PBE+D3(BJ) predicts that Sb₆TeSe₅ in P3m1, No. 156 has an energy of formation of -0.2 eV per atom.

PET-OMAD-S (machine-learned potential) gives SnPbSSe in R3m, No. 160 an energy of formation of -0.5 eV per atom.

SevenNet-l3i5 (machine-learned potential) gives WFe₂B₃ in C2/m, No. 12 an energy of formation of -0.4 eV per atom.

SevenNet-l3i5 (machine-learned potential) predicts that ordered Ni₂Ge₀.₅Si₀.₅ in P6̄m2, No. 187 has an energy of formation of -0.4 eV per atom.